Computed values

Compound	Symmetry	Case	Theory	Result
SnSi₂O₆	No. 5	at 6 GPa	PBE	lattice constant a 8.813 Å; lattice constant b 4.671 Å; lattice constant c 5.583 Å; density 3.914 g/cm³; mean distance to the nearest neighbour 1.661 Å; shortest distance from Si to its first shell of neighbours 1.618 Å
CoNi2Cu	P-6m2	on the lattice of CoAg2Cu	r2SCAN	magnetic moment 0.90 μB per atom
ordered W₀.₇₅Mo₀.₂₅Se₁.₇₅Te₀.₂₅	No. 156	+3% uniaxial strain along [1-100]	rev-vdW-DF2	mean transverse strain -0.564 %
PdAg₃	No. 139	-	PBE	theoretical band gap 0.00 eV
InGa₂Sb₃	No. 156	-	PBEsol	volume 30.6 Å³ per atom
ordered Zr₀.₂₅Ti₀.₇₅O₂	No. 115	+3% uniaxial strain along [001], other dimensions held	PBEsol	theoretical smallest direct gap 2.174 eV
orthorhombic ZnGeN₂	-	-	PBE	formation energy -0.16 eV per atom
NbPt₂Se₆	No. 12	-	vdW-DF-cx	volume 21.8 Å³ per atom
Ca2WTeO8	I-4	-	PBEsol	theoretical band gap 2.93 eV
Fe₄Co₈ZnGe₃	No. 166	-	PBE	lattice constant a 4.050 Å; lattice constant c 39.66 Å
Mg₃PSb	No. 25	-	PBEsol	formation energy -0.43 eV per atom
BaCo₂Bi₂O	No. 123	-	HSEsol	magnetic moment 0.68 μB per atom